r²SCAN gives an O atom (bonded to 2 In and 2 Zn at 2.02 to 2.26 Å) in a-InGaZnO (In:Ga:Zn = 4:2:3) (undefected host, quenched structure no. 3) (remark: such values missed their lab check; a learned potential made the glass) a ¹⁷O quadrupole coupling constant (C_Q) of -1.41 MHz and a quadrupolar asymmetry of 0.10.
r2SCAN with semicore states predicts that an O atom (bonded to 3 In at 2.05 to 2.15 Å) in a-InGaZnO (In:Ga:Zn = 4:1:1) (undefected host, quenched structure no. 4) (remark: such values missed their lab check; a learned potential made the glass; the sign means little, as η is near 1) has a ¹⁷O quadrupole coupling constant (C_Q) of 5.44 MHz.